| Formula | Case | Functional | Remark | Reaction threshold energy from thermochemistry at 0 K [eV] |
|---|---|---|---|---|
| gas-phase electron-impact dissociative ionization ScCl₃(NH₃) + e⁻ → Cl⁺ + ScCl₂(NH₃) + 2e⁻ | - | r2SCAN-D4//ωB97X-D3(BJ) | not checked against measurements | 18.37 |
| RuBr₂⁻ formation by electron attachment to gas-phase RuBr₃ with loss of a neutral bromine atom | - | PBE0-D3(BJ)//ωB97X-D3(BJ) | not checked against measurements | -0.57 |
| the gas-phase dissociative ionization e⁻ + IrFCl → IrCl⁺ + F + 2 e⁻ | - | B2GP-PLYP-D3(BJ)//ωB97X-D3(BJ) | not checked against measurements | 13.68 |
| gas-phase ion-pair formation e⁻ + BH2(OSiMe3) → BH(OSiMe3)⁺ + H⁻ + e⁻ | - | B2GP-PLYP-D3(BJ)//ωB97X-D3(BJ) | not checked against measurements | 9.32 |
| the gas-phase dissociative electron attachment e⁻ + Ti(NH2)(NMe2) → Ti(NMe2) + NH2⁻ | - | ωB97M-V//ωB97X-D3(BJ) | not checked against measurements; a structure keeps a stray imaginary mode; a ground state's spin is unsure | 3.38 |
| the gas-phase dissociative electron attachment e⁻ + SnH2Me → SnHMe⁻ + H | - | PBE0-D3(BJ)//ωB97X-D3(BJ) | not checked against measurements | 1.01 |
| electron-impact ion-pair formation from gas-phase CH₃CF=CH₂ giving CH₃CCH₂⁺ and F⁻ | parent molecule: 2-fluoropropene | ωB97M-V//ωB97X-D3(BJ) | not checked against measurements | 9.38 |
| gas-phase ion-pair formation e⁻ + GeMe3(dmae) → GeMe3⁻ + dmae⁺ (rearranged) + e⁻ | dmae: 2-dimethylaminoethoxo | B2GP-PLYP-D3(BJ)//ωB97X-D3(BJ) | not checked against measurements | 7.70 |
| electron-impact cracking of LuBr₂ gas to LuBr⁺ + Br + 2e⁻ | - | r2SCAN-D4//ωB97X-D3(BJ) | not checked against measurements | 11.01 |
| gas-phase dissociative electron attachment e⁻ + C5F12 → n-C4F9⁻ + CF3 | parent molecule: perfluoropentane | r2SCAN-D4//ωB97X-D3(BJ) | not checked against measurements | 1.67 |
| gas-phase electron-impact dissociative ionization GeF₂Cl₂ + e⁻ → Cl⁺ + GeF₂Cl + 2e⁻ | - | B2GP-PLYP-D3(BJ)//ωB97X-D3(BJ) | not checked against measurements | 16.79 |
| gas-phase dissociative ionization e⁻ + GaMe2(OEt) → GaMe(OEt)⁺ + CH3 + 2 e⁻ | - | r2SCAN-D4//ωB97X-D3(BJ) | not checked against measurements | 9.42 |
| dissociative electron ionisation of isolated Ge(SH) (products: Ge, SH⁺, 2 e⁻) | - | B2GP-PLYP-D3(BJ)//ωB97X-D3(BJ) | not checked against measurements; an atom's spin-orbit lowering may be too small | 13.61 |
| electron-impact cracking of PtF₅ gas to PtF₄⁺ + F + 2e⁻ | - | ωB97M-V//ωB97X-D3(BJ) | not checked against measurements; far from the other functionals | 14.05 |
| the gas-phase dissociative ionization e⁻ + Nb(SiH3)F4 → NbF4⁺ + SiH3 + 2 e⁻ | - | r2SCAN-D4//ωB97X-D3(BJ) | not checked against measurements | 9.79 |
| gas-phase ion-pair formation e⁻ + GaCl(OiPr) → GaCl⁻ + OiPr⁺ (rearranged) + e⁻ | - | r2SCAN-D4//ωB97X-D3(BJ) | not checked against measurements | 6.98 |